Simulation summary

With transition-state theory on HSE06-D3(BJ)//r2SCAN+rVV10, we obtain for the reaction C-H* + RuO4 → C-(RuO4·H)* at a full inhibitor layer of butyl(dimethylamino)dimethylsilane (bound by SiMe2(nBu)(NMe2) + H* → SiC6H15* + C2H7N; 0.7 per nm²) on methylated amorphous SiO2 (a model of SiOCH), with 2.8 Si-CH3 and 1.4 OH per nm² (1.45 nm² cell, gas at 10 Pa) (remark: not checked against measurements; one patch of a glass that a learned potential made; the slab may have a lower form; with estimated vibrations) a base-10 logarithm of the unimolecular rate constant from the adsorbed state in s⁻¹ at 250 °C of 0.4.

Calculations on the reaction [C2H3O2]* + Ru(dmpd)2 → dmpd* + [C2H3O2]Ru(dmpd)* (Ru(dmpd)2 = bis(2,4-dimethylpentadienyl)ruthenium) at a full inhibitor layer of acetic acid (bound by AcOH → C2H3O2* + ½ H2; 7.6 per nm²) on clean ruthenium (0001) surface (A = 1.57 nm², P = 10 Pa) with transition-state theory on optB88-vdW//r2SCAN+rVV10 (remark: not checked against measurements; a surface atom is drawn up, over an unknown barrier; from a constrained structure, not a true saddle; its electronic state is in doubt; with estimated vibrations) yield a base-10 logarithm of the unimolecular rate constant from the adsorbed state in s⁻¹ at 250 °C of -62.8.

Calculations on the reaction O-[C4H12NSi]* + Hf(NMe2)4 → O-Hf(NMe2)3* + [C4H12NSi]NMe2 (Hf(NMe2)4 = tetrakis(dimethylamido)hafnium) at a full inhibitor layer of bis(dimethylamino)dimethylsilane (bound by SiMe2(NMe2)2 + H* → SiC4H12N* + C2H7N; 1.8 per nm²) on a-Al2O3 (7.2 OH/nm²) (A = 1.11 nm², P = 10 Pa) with transition-state theory on HSE06-D3(BJ)//r2SCAN+rVV10 (remark: not checked against measurements; from a constrained structure, not a true saddle; one patch of a glass that a learned potential made; the slab has a lower form; with estimated vibrations) yield a base-10 logarithm of the unimolecular rate constant from the adsorbed state in s⁻¹ at 250 °C of -13.6.

Calculations on the reaction N-H* + HfCl4 → N-HfCl3* + HCl at a full inhibitor layer of benzoic acid (bound by PhCOOH + NH2* → C7H5O2* + NH3; 4.3 per nm²) on amorphous Si3N4 with 4.3 NH2 and 4.3 NH per nm² (1.16 nm² cell, gas at 10 Pa) with transition-state theory on HSE06-D3(BJ)//r2SCAN+rVV10 (remark: not checked against measurements; from a constrained structure, not a true saddle; its edge-sharing tetrahedra may be unusually reactive; one patch of a glass that a learned potential made; the slab has a lower form; with estimated vibrations) yield a base-10 logarithm of the unimolecular rate constant from the adsorbed state in s⁻¹ at 250 °C of -19.8.

With transition-state theory on rev-vdW-DF2//r2SCAN+rVV10, we obtain for the reaction Mo(C6H6)2 → Mo(C6H6)* + C6H6* at a full inhibitor layer of acetylacetone (enol) (bound by Hacac → C5H7O2* + ½ H2; 2.7 per nm²) on bare W(110) (1.48 nm² cell, gas at 10 Pa) (remark: not checked against measurements; a structure isn't fully relaxed; from a constrained structure, not a true saddle; the inhibitors move aside, over an unknown barrier; with estimated vibrations) a base-10 logarithm of the unimolecular rate constant from the adsorbed state in s⁻¹ at 250 °C of -45.1.

Calculations on the reaction Ru(tmm)(CO)3 → Ru(tmm)(CO)2* + CO (Ru(tmm)(CO)3 = tricarbonyl(trimethylenemethane)ruthenium) at a full inhibitor layer of acetylacetone (enol) (bound by Hacac + OH* → C5H7O2* + H2O; 2.8 per nm²), less one molecule per cell, on Co native oxide surface model: wurtzite CoO(0001), 5.7 OH/nm², all bridging (A = 1.40 nm², P = 10 Pa) with transition-state theory on HSE06-D3(BJ)//r2SCAN+rVV10 (remark: not checked against measurements; from a constrained structure, not a true saddle; with estimated vibrations) yield a base-10 logarithm of the unimolecular rate constant from the adsorbed state in s⁻¹ at 250 °C of -6.1.

Calculations on the reaction [C4H9S]* + Ru(EtCp)2 → EtCp* + [C4H9S]Ru(EtCp) (Ru(EtCp)2 = bis(ethylcyclopentadienyl)ruthenium) at a full inhibitor layer of butanethiol (bound by BuSH + OH* → C4H9S* + H2O; 3.1 per nm²), less one molecule per cell, on a-Ta2O5 (4.7 OH/nm²) (A = 1.27 nm², P = 10 Pa) with transition-state theory on HSE06-D3(BJ)//r2SCAN+rVV10 (remark: not checked against measurements; from a constrained structure, not a true saddle; one patch of a glass that a learned potential made; the products lie above the transition state; the slab has a lower form; with estimated vibrations) yield a base-10 logarithm of the unimolecular rate constant from the adsorbed state in s⁻¹ at 250 °C of -12.3.

Calculations on the reaction MoO2Cl2 → MoO2Cl* + Cl* at a full inhibitor layer of butanethiol (bound by BuSH + OH* → C4H9S* + H2O; 3.3 per nm²), less one molecule per cell, on a-HfO2 (6.7 OH/nm²) (A = 1.19 nm², P = 10 Pa) with transition-state theory on optB88-vdW//r2SCAN+rVV10 (remark: not checked against measurements; from a constrained structure, not a true saddle; one patch of a glass that a learned potential made; with estimated vibrations) yield a base-10 logarithm of the unimolecular rate constant from the adsorbed state in s⁻¹ at 400 °C of 11.4.

Calculations on the reaction Hf(NMe2)4 → Hf(NMe2)3* + NMe2* (Hf(NMe2)4 = tetrakis(dimethylamido)hafnium) at a full inhibitor layer of HCOOH (bound by HCOOH → CHO2* + ½ H2; 6.7 per nm²) on clean copper (111) surface (A = 1.48 nm², P = 10 Pa) with transition-state theory on rev-vdW-DF2//r2SCAN+rVV10 (remark: not checked against measurements; a lower path may exist; the inhibitors move aside, over an unknown barrier; with estimated vibrations) yield a base-10 logarithm of the unimolecular rate constant from the adsorbed state in s⁻¹ at 250 °C of 5.4.

With transition-state theory on optB88-vdW//r2SCAN+rVV10, we obtain for the reaction O-H* + Ru(dmbd)(CO)3 → O-Ru(CO)3(dmbd·H)* (Ru(dmbd)(CO)3 = tricarbonyl(2,3-dimethylbutadiene)ruthenium) on hydroxylated monoclinic ZrO2(-111), with 4.5 bridging OH per nm² (1.33 nm² cell, gas at 10 Pa) (remark: r2SCAN+rVV10 missed its lab check on sticking probabilities; a higher saddle may lie on the way; a lower path may exist; with estimated vibrations) a base-10 logarithm of the unimolecular rate constant from the adsorbed state in s⁻¹ at 250 °C of -3.3.